Calculated properties

Au8WTcSb6F48 (space group P-1) / r2SCAN+rVV10 (remark: the magnetic order is undecided) / magnetic moment per atom 0.05 μ_B/atom
Fe3GaB4 (space group #47) / r2SCAN / magnetic moment per atom 0.68 μ_B/atom
MgBeTe2 (space group Pna21) / HSE06 / magnetic moment per atom 0.00 μ_B/atom
cobalt chromate (space group #177) / r2SCAN+U+rVV10 / magnetic moment per atom 0.00 μ_B/atom
Ca16La7BeSb8O48 (space group #1) / r2SCANh (remark: the magnetic order is undecided) / magnetic moment per atom 0.01 μ_B/atom
RbIn9As8Te2 (space group #131) / r2SCAN+rVV10 / magnetic moment per atom 0.00 μ_B/atom
Ba6SrPtSn8O24 (space group Amm2) / r2SCANh / magnetic moment per atom 0.00 μ_B/atom
DyAgS2 (space group R-3m) / HSE06 (remark: 4f moments left out) / magnetic moment per atom 0.00 μ_B/atom